DFT results

We ran r2SCAN ΔSCF on r2SCAN+rVV10 geometries on a surface Ir atom (bonded to 9 Ir, and to N of the adsorbate; 0.2 Å above the adsorbate-free surface's top heavy atom; one of 3 alike) beside intact adsorbed HfCp(NMe2)3 on pristine Ir(111) (coverage 0.98 per nm²) (remark: its lab check passed, but had no case like this) and found that its Ir 4f7/2 core-electron binding energy (CEBE) from E_F on a scale anchored to one measured line is 60.63 eV, its Ir 4f7/2 binding energy shift relative to the substrate peak is -0.18 eV, its initial-state contribution to the substrate-referenced iridium 4f7/2 binding-energy shift is -0.29 eV and its Ir 4f7/2 final-state shift vs. the substrate line is 0.11 eV.